Computed values

Within PBEsol ΔSCF on r2SCAN+rVV10 geometries, a surface Ru atom (bonded to O and 9 Ru, and to S of the adsorbate; 1.1 Å below the adsorbate-free surface's top heavy atom; one of 3 alike) beside reacted COS (split into CO (on Ru) and S (on Ru)) on O(2×2)/Ru(0001) surface with hcp-site O at 1/4 ML coverage (coverage 0.99 × 10¹⁴ cm⁻²) (remark: its lab check passed, but had no case like this; other products may be lower) is found to have a core-level Ru 3d5/2 binding energy (from the Fermi level, calibrated to one measured line) of 280.19 eV and a core-level Ru 3d5/2 binding-energy shift (relative to the substrate's own line) of 0.20 eV.